DFT results

At the r2SCAN+rVV10 level, the reaction AlCH3(g) → AlCH3* (adsorption of a growth species) on clean InN(101̄0) surface (surface cell area 1.61 nm²) (remark: not checked against measurements) shows a ΔE_ads (negative when energetically favorable) of -4.25 eV. According to BEEF-vdW on rescaled rev-vdW-DF2 geometries, atomic oxygen adsorbed on the silicon-terminated (021) surface of ZrSi₂ (axes c < a < b, 1.6×10¹⁴ O atoms/cm², most stable site) (remark: the same calculation in rev-vdW-DF2 missed its lab check on pure metals) has a ΔE_ads for H₂O(g) + * → O* + H₂(g) (negative if exothermic) of -1.39 eV. According to RPBE//r2SCAN+rVV10, the reaction GaCl(g) → GaCl* (adsorption of a growth species) on clean AlAs(001)-c(4×4)β (1.28 nm² cell) (remark: not checked against measurements; a bond of the slab itself opens) has a ΔE_ads, negative for binding of -0.27 eV. At the ωB97M-V//r2SCAN+rVV10 level, the reaction Sb2(g) → Sb2* (adsorption of a growth species) on adsorbate-free GaAs(111)A in its (2×2) phase (surface cell area 1.66 nm²) (remark: not checked against measurements; its electronic state is in doubt) shows a ΔE_ads (negative when energetically favorable) of -1.33 eV. According to r2SCAN+rVV10 on rescaled rev-vdW-DF2 geometries, atomic Cl on the Ru(10-11) surface (1.5 Cl atoms/nm², most stable site) (remark: the same calculation in rev-vdW-DF2 missed its lab check on pure metals) has a Cl adsorption energy, reference gaseous HCl minus one-half H₂, negative = exothermic of -1.99 eV. At the RPBE on rescaled rev-vdW-DF2 geometries level, O adsorbed on Rh(100) (1.7 × 10¹⁴ O atoms/cm², lowest-energy position) (remark: the same calculation in rev-vdW-DF2 missed its lab check on pure metals) shows a ΔE_ads for H₂O(g) + * → O* + H₂(g) (negative if exothermic) of 0.65 eV.